Simulation summary

Task: estimate the revPBE+D3 result for C15 Pt2Tm (remark: 4f moments left out).
Answer: total magnetic moment per atom 0.00 μ_B/atom